Simulation summary

Ag3 Al4 Au1 (space group I4mm, #107) was studied in EAM (force field), where its volume equals 17.4 Å³/atom.